First-principles data

| Compound | Symmetry | Case | Theory | Result |
|---|---|---|---|---|
| LiZrCu2Au2 | Imm2 | - | r²SCAN | DOS within ~0.4 eV of E<sub>F</sub> 0.540 states/eV per atom |
| Y<sub>3</sub>PO<sub>3</sub> | P-1, no. 2 | neutral O monovacancy (V<sub>O</sub>) (site 3 of 3), 28-atom cell, μ<sub>i</sub> = μ<sub>i</sub>(pure element) | r²SCAN | E<sub>form</sub> 7.0 eV |
| SnGe<sub>2</sub>Si<sub>3</sub>N<sub>8</sub> | Cc, no. 9 | - | r²SCAN | conduction-band effective mass 0.36 m_0 |
| SnPt2Se6 | P-31m | sheet, 2 layers | r²SCAN | CBM depth below vacuum 4.4 eV |